Computed values

monoclinic LaCN2F [P21/m]; DFT-HSE06; calculated bandgap: 4.2 eV